FePS (#14) (start: r²SCAN) was studied in G0W0 from r2SCAN, where its least direct gap by G0W0 from r2SCAN equals 1.31 eV and its excess of the least direct gap over the band gap by G0W0 from r2SCAN equals 0.11 eV.

tetragonal AuCl3Cs perovskite was studied in r2SCAN+rVV10, where its theoretical Kane energy of the transition across the least direct gap equals 3.07 eV.

Within r2SCAN+rVV10, Pd3S (#63) is found to have a net magnetic moment of 0.00 μB/atom.

Within DD-r2SCANH with spin-orbit coupling, BaO6RaSn2 (#225) is found to have an excess of the least direct gap over the band gap by DD-r2SCANH of 0.00 eV.